DFT results

crystal	symmetry	case	method	result
WPt₂Cu	No. 47	-	optB88-vdW	average DOS within approximately ±0.2 eV of the Fermi level 0.681 states/eV per atom; ⟨v_F⟩ 4.595 10⁵ m/s
hcp Fe	-	under biaxial strain of +0.75% in the (112̄0) plane	DFT-r2SCAN	average DOS within approximately ±0.2 eV of the Fermi level 1.170 states/eV per atom; ⟨v_F⟩ 3.784 10⁵ m/s; strain energy 2.367 meV/atom; mean in-plane stress (negative in compression) 4.992 GPa
Al₄N₂PAs	No. 160	-	PBEsol+D3(BJ)	average DOS within approximately ±0.2 eV of the Fermi level 0.092 states/eV per atom
ZrPtNiZn	No. 119	-	DFT-HSE06	average DOS within approximately ±0.2 eV of the Fermi level 0.505 states/eV per atom; ⟨v_F⟩ 5.742 10⁵ m/s